Calculated properties

Calculations on As-site C (CAs) in LaZn₃As₃ (Pnma) (site 4c at 0.41 0.25 0.38) with hybrid DFT (HSE06) yield a transition level above valence band (0/-1) of 0.00 eV and a transition level below conduction band (0/-1) of 0.44 eV.